DFT results

Formula & System & Method & Remark & Piezoelectric constant e$_{33}$ [C/m²] & Piezoelectric constant e$_{31}$ [C/m²] & Piezoelectric constant e$_{32}$ [C/m²] & Piezoelectric constant e$_{15}$ [C/m²] & Piezoelectric constant e$_{24}$ [C/m²] \\
\hline
Pca21-phase HfO$_{2}$ with tin on 3.12% of its cation sites and charge-uncompensated vacancies on 3.12% of its O sites & stress-free, one Hf$_{31}$SnO$_{62}$ SQS, monodomain, 1 = long axis, 3 = polarization direction with fluorite as the nonpolar reference & HSE06 & not checked against measurements & -1.21 & -1.94 & -1.57 & -0.33 & 0.49 \\